| compound | space group | case | method | remark | result | experiment |
|---|---|---|---|---|---|---|
| orthorhombic TaTiGe₂Si₂ | #22 | - | r²SCAN | - | density of states within about 0.2 eV of the Fermi level 0.274 states/eV per atom | - |
| NiCo₄Fe₂ | - | thin (100)-oriented layer, thickness ≈ 10 Å, indices referred to the ordered cell, Ir substituted for the outermost Co | r²SCAN | - | density of states within about 0.2 eV of the Fermi level 0.805 states/eV per atom; spin polarisation near the Fermi level -60.17 %; largest spin moment on one atom 3.011 μB | - |
| tetragonal Ni₂LuB₂C | #139 | - | GGA-PBE | - | density of states within about 0.2 eV of the Fermi level 0.496 states/eV per atom | - |
| B1 LaSb | - | (001)-oriented surface, t_film = 12.9 Å | GGA-PBEsol | - | density of states within about 0.2 eV of the Fermi level 0.115 states/eV per atom | - |
| Rh2SiGe | Pmc21 | (010) surface, 12.9 Å film | r²SCAN | - | density of states within about 0.2 eV of the Fermi level 0.306 states/eV per atom | - |
| WZrC₂ | - | thin (11-20)-oriented layer, with a thickness of about 9 Å, orientation given in the ordered crystal's own axes | r²SCAN | - | density of states within about 0.2 eV of the Fermi level 0.472 states/eV per atom | - |
| orthorhombic Ni₃Co₂ | #71 | (001)-oriented surface, t_film = 12.2 Å | LDA | - | density of states within about 0.2 eV of the Fermi level 1.301 states/eV per atom; spin polarisation near the Fermi level -75.40 %; largest spin moment on one atom 1.825 μB | - |
| tetragonal Si₃CGe₂ | #119 | - | GGA-PBE | doubtful | density of states within about 0.2 eV of the Fermi level 0.080 states/eV per atom | - |
| delafossite CoPdO₂ | - | (11-20)-oriented surface, t_film = 7.2 Å | GGA-PBEsol | - | density of states within about 0.2 eV of the Fermi level 0.603 states/eV per atom | - |
| trigonal NiPd₅ | #164 | (10-10)-oriented surface, t_film = 9.6 Å | GGA-PBE | - | density of states within about 0.2 eV of the Fermi level 1.769 states/eV per atom; spin polarisation near the Fermi level -46.99 %; largest spin moment on one atom 0.962 μB | - |
| NiFe | P-6m2 | (11-20) surface, 6.2 Å film | r²SCAN+rVV10 | - | density of states within about 0.2 eV of the Fermi level 0.661 states/eV per atom; spin polarisation near the Fermi level -59.59 %; largest spin moment on one atom 3.167 μB | - |
| orthorhombic FeCo | #67 | - | r²SCAN | - | density of states within about 0.2 eV of the Fermi level 0.681 states/eV per atom; mean Fermi velocity 4.007 10⁵ m/s; spin polarisation near the Fermi level -61.48 %; largest spin moment on one atom 2.681 μB | FeCo (Pm-3m): ordered moment = 2.8 μB (for Fe, ordered alloy, approximate, neutron diffraction and magnetization) |
| rutile VO₂ | - | - | revPBE | - | density of states within about 0.2 eV of the Fermi level 0.511 states/eV per atom; spin polarisation near the Fermi level 98.33 %; largest spin moment on one atom 0.849 μB | - |
| rhombohedral AlCo | #166 | (10-10)-oriented surface, t_film = 5.5 Å | GGA-PBE | - | density of states within about 0.2 eV of the Fermi level 0.880 states/eV per atom; spin polarisation near the Fermi level -35.19 %; largest spin moment on one atom 1.507 μB | - |
| PdTe | - | (11-20) film, about 10 Å thick | LDA | - | density of states within about 0.2 eV of the Fermi level 0.588 states/eV per atom | - |
| TaNbC2 | P-6m2 | - | GGA-PBE | - | density of states within about 0.2 eV of the Fermi level 0.810 states/eV per atom; mean Fermi velocity 3.578 10⁵ m/s | - |